Simulation summary

| compound | system | method | remark | result |
|---|---|---|---|---|
| interstitial H near the interface of monoclinic HfO2(001) on amorphous SiO2 | 5.6 Å into the monoclinic HfO2 from interface 2, bonded to 1 O at charge +1, bonded to 3 Hf at charge -1 | HISS | one site in one model; the H stays a proton, with its electrons on the stack's own atoms; its depth differs with its charge; the same calculation in HSE06 missed its lab check | U_eff (q = 0) -3.08 eV |
| a Si vacancy near the interface of SiO2 on the polar faces of 4H-SiC (model 4) | 3.8 Å into the 4H-SiC from interface 2, the C face, (000-1), of 4H-SiC against SiO2, at a site bonded to 4 C | r2SCAN meta-GGA | one site in one model; the defect moves or rebonds away from this site; the same calculation in HSE06 missed its lab check | U_eff (q = +1) 0.79 eV; U_eff (q = 0) -0.46 eV; U_eff (q = -1) 0.77 eV |